Calculated properties

We ran DFT-PBE on Cs3Tl2InBi2 (Cmcm) and found that its formation energy per atom is -0.3 eV atom⁻¹.

When RbAg2BS3 (Pmmn) is calculated with DFT-r2SCAN, the net magnetic moment μ is 0.0 μB per atom.

We ran DFT-r2SCAN on Ba2Rh9Zn2In6 (R-3m) (no spin) and found that its rigidity modulus is 48 GPa and its Young modulus is 126 GPa.

In experiments on NaOH (Cmcm), the density is 2.03 g/cm³ and the cohesive energy is 999.75 kJ/mol (enthalpy of atomisation at 298.15 K). When sodium hydroxide (#198) is calculated with r2SCAN+rVV10, the D_calc is 2.25 g/cm^3, the energy above the lowest-energy combination of other phases is 40 meV/atom and the cohesion energy is 3.54 eV atom⁻¹.

We ran DFT-r2SCAN on Hf3GeC2 (#194) and found that its formation energy per atom is -1.0 eV atom⁻¹.

We ran DD-r2SCANH with spin-orbit coupling on CuB9N9I (#174) and found that its calculated E_gap is 3.8 eV.

When Ti2VCo (#225) is calculated with DFT-r2SCAN, the formation energy per atom is -0.2 eV atom⁻¹.

We ran DFT-r2SCAN on ScCoP (Pnma) and found that its maximum atomic magnetic moment μ_max is 0.99 μB, its saturation magnetization is 0.25 T, its spin polarization ratio at the Fermi energy (absolute value) is 13 % and its energy of the lowest non-ferromagnetic order relative to the ferromagnetic state is 29 meV per magnetic atom.

When Dy3InC (#221) is calculated with r2SCAN+rVV10, the Fermi-level DOS projected onto Dy d orbitals is 0.10 per eV per Dy atom.

When AcAlCl6 (#5) is calculated with DFT-HSE06, the calculated E_gap is 6.5 eV.

We ran DFT-r2SCAN on Lu3MgN (#221) and found that its atomic volume is 21 Å^3/atom.

We ran DFT-PBE on Na3VSe4 (#217) and found that its calculated direct band gap is 0.63 eV.

We ran r2SCAN+rVV10 on Hf3N3SeCl (#166) and found that its formation energy per atom is -2.0 eV atom⁻¹.

When Cs2RbK3Sb2 (#115) is calculated with DFT-HSE06, the calculated direct band gap is 1.57 eV.

We ran DFT-r2SCAN on AuVO4 (#15) and found that its net magnetic moment μ is 0.0 μB per atom.

We ran DFT-r2SCAN on Ba2Mn3O8 (#12) and found that its net magnetic moment μ is 0.0 μB per atom.

We ran DFT-PBE on V3SiB5 (Cmcm) and found that its D_calc is 5.05 g/cm^3, its energy above the lowest-energy combination of other phases is 14 meV/atom, its cohesion energy is 6.46 eV atom⁻¹ and its N(EF) is 0.39 per eV per atom.

When LiBeSb (#186) is calculated with r2SCAN+rVV10, the D_calc is 4.54 g/cm^3, the energy above the lowest-energy combination of other phases is 14 meV/atom and the cohesion energy is 3.09 eV atom⁻¹.

We ran r2SCAN+rVV10 on La2CuCoO6 (R-3) and found that its formation energy per atom is -2.5 eV atom⁻¹.

When La2CrMoO6 (R-3) is calculated with DFT-r2SCAN, the maximum atomic magnetic moment μ_max is 2.27 μB, the saturation magnetization is 0.00 T and the energy of the lowest non-ferromagnetic order relative to the ferromagnetic state is -121 meV per magnetic atom.

When SrCaFe2O4 (P4/mmm) is calculated with r2SCAN+U+rVV10, the calculated E_gap is 1.1 eV.

We ran DFT-r2SCAN on nickel monophosphide (#61) and found that its net magnetic moment μ is 0.0 μB per atom.

We ran DFT-r2SCAN on Sc2Pt5In4 (#164) and found that its formation energy per atom is -0.9 eV atom⁻¹.

When RbFeO2 (Pna21) is calculated with r2SCAN+U, the net magnetic moment μ is 0.0 μB per atom.